Simulation summary

amorphous In-Zn-O with In:Zn = 5:1, O atom (bonded to 3 In and 1 Zn; to 4 In without the defect; 2.57 Å from the defect) at interstitial H (charge -1; as H on metal; nearest metals In at 1.8 Å, In at 2.3 Å, In at 2.5 Å, In at 3.1 Å and In at 3.1 Å)
functional: r2SCAN
remark: such values missed their lab check; a learned potential made the glass; usually not the lowest form at this charge; includes a lasting rearrangement of the glass; the sign means little, as η is near 1
¹⁷O NMR quadrupolar coupling parameter C_Q: 3.35 MHz
η (EFG): 0.97